Ba2SrPbO (space group P4/mmm), +3.6% (001) biaxial strain | PET-MAD-S 1.6 (machine-learned potential) | energy relative to the unstrained structure: 18.07 meV/atom | average in-plane normal stress (+ tensile, − compressive): 2.392 GPa
HfSn2S5Se, two-dimensional structure, biaxial in-plane strain ε = +2.4% | DFT (PBEsol) | energy relative to the unstrained structure: 11.20 meV/atom | average in-plane stress σ_2D (+ tensile, − compressive): 1.887 N/m
InBi (space group Pmmn), -3% biaxial strain in the (001) plane, other dimensions held | PET-OMAD-S (machine-learned potential) | energy relative to the unstrained structure: 19.52 meV/atom | average in-plane normal stress (+ tensile, − compressive): -3.998 GPa
Hf2ZrTiO8 (space group Cmm2), uniaxial [100] strain of -3%, laterally clamped | DFT (PBE) (remark: doubtful) | energy relative to the unstrained structure: 15.99 meV/atom